When one HF molecule in amorphous SiO2 of ordinary density, built by bond switching (at one cell's bottleneck, in a ring of 7 Si and 7 O atoms, centred 2.38 Å from the nearest atom of the undisturbed glass, closest contact H to O 1.57 Å) is calculated with r²SCAN+rVV10 (remark: not checked against measurements; the glass is a bond-switching model), the barrier to permeation (highest point of the easiest path through the glass, relative to the free gas) is -0.18 eV, the barrier to diffusion (highest point of the easiest path through the glass, relative to the lowest site) is 0.45 eV and the zero-point correction to the barrier to permeation is 0.08 eV.
We ran harmonic transition-state theory on rev-vdW-DF2 on the reaction Rh(CH2CHCH2)(CO)2* → Rh(CO)2* + CH2CHCH2* on Si-terminated MnP-type RhSi(011) (axes b < a < c) precovered with 12.6 Si per nm² (1.58 nm² cell) (remark: this method missed its lab check on clean surfaces' barriers; the search may have missed a lower arrangement of the layer; may be too fast, as any rise to the separated fragments isn't counted) and found that its log10 of the reaction probability per collision from the gas (300 °C) is 0.0.